{"compound": "melt-quenched amorphous InGaZnO4 (quench rate 3 K/ps)", "system": "In atom (neighbours O at 2.09, 2.09, 2.13, 2.14 and 2.21 Å; nearest metal Ga at 3.04 Å; 5.07 Å from the defect) at an O vacancy (charge +1; the missing O was bonded to 3 In and 1 Zn; nearest metals In at 2.1 Å, Zn at 2.2 Å, In at 2.6 Å, In at 3.1 Å and In at 3.3 Å)", "method": "r2SCAN", "remark": "not checked against measurements; a learned potential made the glass; it may ionize in a larger cell; this method's Ga and In couplings were 30 to 70% too small in two measured radicals; the isotropic part lacks core polarization; this form is never the stable one in HSE06", "¹¹⁵In isotropic hyperfine coupling constant [MHz]": 298, "A_min(¹¹⁵In) (hyperfine principal value of smallest magnitude) [MHz]": 295, "intermediate-magnitude principal value of the ¹¹⁵In hyperfine tensor [MHz]": 296, "¹¹⁵In hyperfine coupling tensor principal component (largest in magnitude) [MHz]": 304}